Computed values

Q: What does r²SCAN give for CaLa2Pt2PdSn3 (space group Amm2, #38)?
A: The ΔEf is -1.1 eV per atom.

Q: What does r²SCAN give for N substituting for O (next to 4 Eu) in Eu2Hf2O7 (space group Fd-3m) (1 in 28)?
A: The density of electronic states g(E) within roughly 0.4 eV on either side of the Fermi level is 0.247 states/eV per atom, the spin polarisation in the vicinity of the Fermi level is 98.34 %, the net magnetic moment of the simulation cell (spin only) is 47 μB and the highest spin moment of any atom is 6.074 μB.